DFT results

adsorbate-free Y₂O₃(111) (bixbyite), reaction Y* + TiF4(g) → [1 Ti in Y's place, with 1 F adsorbed]* + YF3(g) at a top Y atom (originally bonded to 5 O), 1.94 nm² surface cell; HSE06-D3(BJ)//r²SCAN+rVV10 (remark: not checked against measurements); reaction energy of the conversion -0.43 eV
bare CaO(100), reaction Ca* + HfCl4(g) → [1 Hf in Ca's place, with 2 Cl adsorbed]* + CaCl2(g) at a top Ca atom (originally bonded to 5 O), 1.37 nm² cell; ωB97M-V//r²SCAN+rVV10 (remark: not checked against measurements); reaction energy of the conversion -2.67 eV